Simulation summary

gas-phase conversion of AlH(CH3)F to AlHF2 via protonolysis by HF with release of CH4 by ωB97X-D3(BJ) => Al–C interatomic distance for the bond that reacts in the first reactant 1.94 angstrom, Mayer bond order (MBO) of the reactive Al–C bond in the first reactant 1.09, Hirshfeld charge q_Al in reactant 1 0.63 e, internuclear distance of the reacting H–F bond in the second reactant 0.93 angstrom, Mayer bond order (MBO) of the reactive H–F bond in the second reactant 0.97
one S atom on free-standing graphene with a four-atom hole (one C and its three neighbours) by RPBE-D3(0) on r²SCAN+rVV10 geometries (remark: r2SCAN+rVV10 missed the one such barrier measured; bonds of the sheet break open; partly strain, at r2SCAN+rVV10's lattice constant) => transition-state energy for permeation relative to the free atom -3.97 eV, ETS for crossing the sheet vs an adatom on the pristine sheet -3.36 eV
Al3Sc (Pm-3m), Os migration by the vacancy mechanism, on Al's site, paired with a vacancy of Al by optB86b-vdW on r²SCAN geometries (remark: the same calculation in r2SCAN missed its lab check) => activation energy for diffusion with a frozen-in vacancy concentration 2.20 eV
hydroxylated α-Al2O3(0001) surface with 15.3 bridging OH groups per nm², band of the O-H stretch of OH bonded to two Al (2 modes per cell) at the reacting site after the step O-SiMe3* + ZnEt2 → O-ZnEt* + SiMe3Et (earlier: SiMe3(NMe2) binds at O-H and loses NMe2 as HNMe2), computational cell 1.4 nm² in area by r²SCAN+rVV10 (remark: not checked against measurements; the product may have lower forms) => IR band intensity per simulation cell (electric field along the surface normal) 22 km/mol
Cd-doped zinc-blende ZnS (16.7% of cations replaced), zero external stress, random alloy modelled by one Zn40Cd8S48 SQS by r²SCAN+rVV10 => effective coordination number (ECN) of Zn 4.0, average bond distance of Zn to its bonded neighbors 2.332 angstrom, effective coordination number (ECN) of Cd 4.0, average bond distance of Cd to its bonded neighbors 2.504 angstrom, effective coordination number (ECN) of S 3.9, average bond distance of S to its bonded neighbors 2.352 angstrom
c-In2O3, complex of a substitutional Mg impurity at the In site and a vacancy on the In sublattice, at In sites with 6 O neighbors (average 2.18 Å) and 6 O neighbors (average 2.19 Å), spin moment 0 μB in the -2 charge state and 1 μB in the -3 charge state, with the -2 charge state in a metastable structure by r²SCAN (remark: one charge is never the lowest (negative U); the pair isn't bound at some charges) => generalised configuration coordinate offset ΔQ between the -2 and -3 charge states 6.89 amu^½ Å, peak atomic displacement for the -2/-3 charge-state pair 1.20 angstrom
an extra O atom in amorphous ZrB2, in one cell, at the highest saddle of the easiest endless path, with nearby atoms B 1.42, Zr 2.08, Zr 2.09, Zr 2.65 Å away by r²SCAN (remark: a learned potential made the glass) => net Bader charge of the oxygen atom -1.47 e, est. partial vol. of O 6.8 Å³, largest displacement magnitude among host atoms (on B) 0.61 angstrom
silicon-rich hydrogenated amorphous silicon nitride (SiN:H) with 13% H (modelled as Si52N56H16), one Ar atom, at one cell's bottleneck, in a ring of 6 Si and 4 N atoms, centred 1.83 Å from the nearest atom of the undisturbed glass, closest contact Ar to N 2.42 Å by r²SCAN on r²SCAN+rVV10 geometries (remark: not checked against measurements; the glass is a bond-switching model) => ETS − E_gas for permeation (TS: highest point of the easiest path through the glass, gas: free-gas reference state) 5.26 eV, activation energy for diffusion, from the most stable site to the top of the easiest path through the glass 5.11 eV
amorphous InGaZnO4 (cooled at 3 K/ps), O atom (bonded to 2 In and 2 Ga; 3.24 Å from the defect) at an O vacancy (charge 0; the missing O was bonded to 1 In, 1 Ga and 1 Zn; nearest metals Ga at 1.6 Å, Zn at 1.6 Å, In at 1.9 Å, Ga at 3.5 Å and Ga at 3.6 Å) by LAK on r²SCAN geometries (remark: such values missed their lab check; a learned potential made the glass) => ¹⁷O C_Q -1.96 MHz
h-BN (P6_3/mmc, #194), complex of a substitutional Al impurity at the B site and a substitutional C impurity at the B site, q = -1, C1, experimental lattice constants by r²SCAN (remark: the defect's name may not fit its relaxed structure) => minimum C-N bond distance at the defect site 1.313 angstrom, net integrated spin magnetization 0 μB
monoclinic ZrO2(-111) hydroxylated to 4.5 bridged OH groups/nm², Cl atom (in C10H10ClHf; bonded to Hf; accepting an H bond from O) of reacted HfCp2Cl2 (split into C10H10ClHf (on O) and Cl (on Zr)), at a coverage of 0.75/nm² by r²SCAN on r²SCAN+rVV10 geometries (remark: other products may be lower) => ground-state Bader charge of Cl -0.67 e, Bader charge on Cl in the core-hole state, including the charge of the hole 0.04 e, increase in the adsorbate's Bader electron population with the core hole (an overestimate of the charge transfer) 0.12
W (Pm-3n, #223), vacancy-mediated Hf diffusion, on the W sublattice, in a pair with one W vacancy by RPBE on r²SCAN geometries (remark: not checked against measurements) => migration energy along [100] 3.53 eV, upper bound on the 3D migration barrier 3.75 eV, highest saddle-point energy for solute jumps, relative to the most stable solute–vacancy pair 0.37 eV, solute–vacancy binding energy (positive = attractive) 0.58 eV
formation of Al(N(CH3)3)* and H* from AlH(N(CH3)3)* on the RuAl(110) surface terminated by Al and Ru atoms by optB88-vdW//rev-vdW-DF2 (remark: this method puts whole depositions too far uphill) => ΔE_rxn (species adsorbed separately) 0.04 eV
SiHI2/Si-terminated Mo3Si(110) with an I precoverage of 5.9 nm⁻², slab area 1.35 × 10⁻¹⁴ cm² per cell by optB88-vdW//rev-vdW-DF2 (remark: the same calculation in rev-vdW-DF2 missed its lab check on clean surfaces; the layer rearranges into a higher form than its reference, and a lower one may exist; an adsorbed state may be short-lived) => change in adsorption energy relative to the clean surface (positive = weaker binding) 2.31 eV
tetragonal perovskite BaTiO3, substitutional K impurity at the Ba site by r²SCAN with HSE06 band edges (remark: the perfect host is probably unstable at 0 K; a further charge may be stable; this method missed its lab check) => highest stable charge q 1 e, q_min (lowest stable charge state) -1 e
scission of Al(C2H5)(CH3)* into Al(CH3)* and C2H5* on Al-terminated ZrAl3 (110) in the D0₂₃ (ZrAl3-type) structure by optB88-vdW//rev-vdW-DF2 (remark: this method puts whole depositions too far uphill) => ΔE_rxn (species adsorbed separately) -0.17 eV
reaction Rh(EtCp)(cod)* + O* → Rh(cyclo[C(CHCH3)CHCHCHCH])(cod)* + OH* on Rh(211), cod: 1,5-cyclooctadiene by optB88-vdW//rev-vdW-DF2 (remark: this method puts whole depositions too far uphill; an adsorbate's ring lies on the surface, and has nearly left its metal; a bond is so stretched that an adsorbate may be little more than its pieces) => ΔE_rxn (species adsorbed separately) -1.21 eV
AuAl2 (Fm-3m, #225), Cr solute, rich limits from the elemental reference phases or the onset of spontaneous vacancy formation, neglecting secondary compound phases by optB86b-vdW on r²SCAN geometries (remark: the same calculation in r2SCAN missed its lab check) => equilibrium activation energy for diffusion by the Al vacancy mechanism, relative to its most stable site (Au-rich limit) 2.07 eV, equilibrium Ea for Al-vacancy-assisted diffusion from the ground-state site, Al-rich 2.77 eV
O-precovered Ru(0001) (0.25 ML, hcp sites, 2×2), Co atom (bonded to N and 3 C, and to 3 Ru of the surface) of intact adsorbed Co(CO)3(NO), at a coverage of 0.99/nm² by RPBE ΔSCF on r²SCAN+rVV10 geometries (remark: not checked against measurements; less sure for a transition metal in a compound) => ΔBE(Co 2p3/2) vs. Co bonded to N and 3 C in Co(CO)3(NO)(g) (adsorbate-free surface work function added) -2.69 eV
loss of one I atom from adsorbed CH3CH2I to the Ir(111) surface, leaving C2H5* and I*, at a chlorine precoverage of 7.8 atoms per nm², slab area 1.03 × 10⁻¹⁴ cm² per cell by harmonic transition-state theory on r²SCAN+rVV10//rev-vdW-DF2 (remark: the same calculation in rev-vdW-DF2 missed its lab check on clean surfaces' barriers; the layer rearranges into a higher form than its reference, and a lower one may exist; the barrier may be too high, as the path starts above the reactants' lowest state; the search may have missed a lower arrangement of the layer; a lower path, on which other bonds change too, may exist) => 300 °C reverse rate constant per site at unit coverages, log10(k/s⁻¹) -4.1
gas-phase abstraction pathway from AlH(CH3)2 + CF3 to Al(CH3)2 + CHF3 by transition-state theory with Eckart tunneling on PBE0-D3(BJ)//ωB97X-D3(BJ) => base-10 logarithm of the limiting high-pressure rate constant k∞ in cm³ molecule⁻¹ s⁻¹ at 100 °C -14.4, base-10 logarithm of the limiting high-pressure rate constant k∞ in cm³ molecule⁻¹ s⁻¹ at 200 °C -14.3, base-10 logarithm of the limiting high-pressure rate constant k∞ in cm³ molecule⁻¹ s⁻¹ at 300 °C -14.2, base-10 logarithm of the limiting high-pressure rate constant k∞ in cm³ molecule⁻¹ s⁻¹ at 400 °C -14.1
HfN (Fm-3m, #225), vacancy-mediated Be diffusion, on the N sublattice, in a pair with one N vacancy by r²SCAN (remark: this method missed its lab check) => activation energy for diffusion with a frozen-in vacancy concentration 3.87 eV
quartz-type GeO2, substitutional Ce impurity at the Ge site by G₀W₀@r²SCAN + r²SCAN relaxation energies (remark: less sure for a partly filled d or f shell; the host's gap may be too narrow; a doubtful quasiparticle; not converged with the cell's size; not checked against measurements) => transition level ε(-1/0) measured from the VBM 5.39 eV
pristine GaAs(110), N atom (in C6H18N3Ti; bonded to 2 C and Ti; one of 2 alike) of the adsorbed product of the step Ti(NMe2)4 → Ti(NMe2)3* + NMe2*, at a coverage of 0.74/nm² by PBEsol ΔSCF on r²SCAN+rVV10 geometries (remark: its lab check passed, but had no case like this; the product may have lower forms; less sure, as electrons probably drifted into a level that the hole pulls down) => binding energy Eb of the nitrogen 1s level with respect to the vacuum level of the surface without adsorbates (calibrated to one measured line) 403.56 eV